First-principles data

crystal  symmetry  case  functional  remark  isotropic ⁷³Ge hyperfine coupling a [MHz]  axial ⁷³Ge hyperfine coupling b (A∥ = a + 2b) [MHz]
diamond-cubic Ge  Fd-3m  interstitial Zn, at the measured lattice, charge +1, spin 1/2, about Td symmetry, nucleus: Ge with 4 Ge at 2.45 Å, 7.36 Å from the atom with the most spin, mean of 4 alike  PBEsol on HSE06 geometries  probably depends on the cell's size; the isotropic part lacks core polarization  -2.31  -0.03